DFT results

Al2TaNbO8 (Cm), +1.5% biaxial strain in the (001) plane | PBE | electron band mass 1.65 m0